DFT results

According to PET-OMat-S (machine-learned potential), AlAgSc (space group Amm2) has a volume of 19.0 Å³ per atom.
According to DFT-HSE06, Ag<sub>2</sub>Mn (space group P4/nmm) (remark: not the ground state) has a density of states within about 0.2 eV of the Fermi level of 0.343 states/eV per atom and a largest spin moment on one atom of 4.447 μB.
At the DFT-r2SCAN level, KMgPCl6 (space group P312) (+1.2% biaxial strain in the (10-10) plane) shows a calculated smallest direct gap of 3.472 eV.
At the DFT-r2SCAN level, BiMoAs (space group Cmc2<sub>1</sub>) shows a calculated band gap of 0.00 eV.
According to BEEF-vdW, YIn<sub>2</sub>Sc<sub>4</sub>N<sub>7</sub> (space group R3m) has a mean electron mass of 0.51 electron masses.
At the OFR2 level, HfAgGa2 (space group P4/mmm) shows a calculated band gap of 0.00 eV.
According to SOGGA11-X, ordered In<sub>0.5</sub>Ga<sub>0.5</sub>Se<sub>0.75</sub>Te<sub>0.25</sub> (space group Cm) (-1% equibiaxial strain in (100)) has a calculated smallest direct gap of 2.865 eV.
At the DFT-r2SCAN level, Al3Ga5Si4O20 (space group P1) shows a highest zone-centre vibration of the computed cell of 1085 cm⁻¹ and an energy of mixing from Al2SiO5 and Ga2SiO5 in the Pnnm structure of 4.258 meV/atom.
According to DFT-HSE06, Al<sub>3</sub>VZr<sub>2</sub> (space group R-3m) (-2.4% uniaxial strain parallel to [0001]) has a density of states within about 0.2 eV of the Fermi level of 0.410 states/eV per atom, a spin polarisation near the Fermi level of 12.78 % and a largest spin moment on one atom of 1.949 μB.
According to DFT-PBEsol, InNb<sub>4</sub>GeN<sub>2</sub> (space group P-6m2) has a resistivity at 300 K of 31.6 μΩ cm.
According to PET-OMat-S (machine-learned potential), Pt<sub>2</sub>B (space group P6<sub>3</sub>/mmc) (+1.5% equibiaxial strain in (0001)) has a lowest optical phonon at the zone centre (negative if imaginary) of 25.06 cm⁻¹.
According to HSEsol+SOC, HfB (space group Cmcm) has a density of states within about 0.2 eV of the Fermi level of 0.323 states/eV per atom and a mean Fermi velocity of 6.527 10⁵ m/s.
According to evGW0@r²SCAN, Nb<sub>2</sub>SrBa<sub>3</sub>O<sub>9</sub> (space group P-3m1) (+2% uniaxial strain parallel to [11-20]) has a calculated band gap of 4.79 eV.
At the r²SCAN+SOC level, ordered Ti<sub>3</sub>ZnAl<sub>1.5</sub>In<sub>0.5</sub> (space group I4mm) shows a density of states within about 0.4 eV of the Fermi level of 0.817 states/eV per atom.
According to HSE12s, CdZn4SSe4 (space group R3m) has a calculated band gap of 1.98 eV.
According to DFT-HSE06, AlLaSe<sub>2</sub> (space group Pmn2<sub>1</sub>) has a bulk modulus of 55 GPa.